Calculated properties

[r2SCAN+rVV10] orthorhombic SrCaNCl (No. 74): magnetic moment = 0.00 μ_B/atom
[r²SCAN] orthorhombic Cs₄SrS₃ (No. 36): magnetic moment = 0.00 μ_B/atom
[PBE] orthorhombic Ca₂InN (No. 63): magnetic moment = 0.00 μ_B/atom
[r²SCAN] hexagonal Pd₆Si₂P (No. 174): magnetic moment = 0.00 μ_B/atom
[r²SCAN] hexagonal VC (No. 194): magnetic moment = 0.00 μ_B/atom
[r2SCANh] zinc-blende GaN: magnetic moment = 0.00 μ_B/atom
[r2SCAN+rVV10] orthorhombic Cs₂NiO₃ (No. 63): magnetic moment = 0.00 μ_B/atom
[r2SCAN+rVV10] FeTiS2 (P-3m1): magnetic moment = 0.56 μ_B/atom
[r²SCAN] rhombohedral Mn₂CoH₇ (No. 166): magnetic moment = 0.00 μ_B/atom
[r2SCAN+U] cubic K₂MnBr₆ (No. 225): magnetic moment = 0.00 μ_B/atom
[r2SCAN+U] LiMoO2 (I41/amd): magnetic moment = 0.00 μ_B/atom
[r²SCAN] K3ReO5 (R-3): magnetic moment = 0.00 μ_B/atom
[r2SCAN+rVV10] orthorhombic EuBrCl (No. 62): magnetic moment = 2.33 μ_B/atom
[r²SCAN] hexagonal Co₂NiGe₂ (No. 187): magnetic moment = 0.00 μ_B/atom
[r2SCAN+rVV10] orthorhombic TaBrCl₄ (No. 59): magnetic moment = 0.00 μ_B/atom
[r2SCAN+U] orthorhombic LiMn₂O₄ (No. 74): magnetic moment = 0.00 μ_B/atom
[r²SCAN] orthorhombic La₆Sb₄Te₇ (No. 25): magnetic moment = 0.00 μ_B/atom
[r²SCAN] tetragonal La₂MgO₄ (No. 139): magnetic moment = 0.00 μ_B/atom
[r²SCAN] LiMnNiSi (F-43m): magnetic moment = 1.00 μ_B/atom
[PBE] cubic Cs₂NaHoF₆ (No. 225) (remark: 4f moments left out): magnetic moment = 0.00 μ_B/atom
[r2SCAN+rVV10] monoclinic Nb₃Se₂I₄ (No. 9): magnetic moment = 0.00 μ_B/atom
[r²SCAN] LiTiRuSb (F-43m): magnetic moment = 0.00 μ_B/atom
[PBE] cubic ScAlAc₂O₆ (No. 225): magnetic moment = 0.00 μ_B/atom
[PBE] tetragonal Hf₂Ir₅AlB₂ (No. 127): magnetic moment = 0.00 μ_B/atom
[PBE] orthorhombic HfNiAl₄ (No. 63): magnetic moment = 0.00 μ_B/atom
[r²SCAN] cubic ordered BaHf₀.₅Zr₀.₅O₃ (No. 225): magnetic moment = 0.00 μ_B/atom
[r2SCAN+U] LiMn3O6 (Pnnm): magnetic moment = 1.00 μ_B/atom
[r2SCAN+D4] monoclinic NSF (No. 8): magnetic moment = 0.00 μ_B/atom
[r²SCAN] trigonal NiAuAl₃ (No. 156): magnetic moment = 0.00 μ_B/atom
[r²SCAN] monoclinic NaLu₂HF₆ (No. 12): magnetic moment = 0.00 μ_B/atom
[HSE06] monoclinic CsAgMnO₃ (No. 11): magnetic moment = 0.00 μ_B/atom
[r2SCAN+U] monoclinic Fe₅V₃O₁₂ (No. 4): magnetic moment = 0.15 μ_B/atom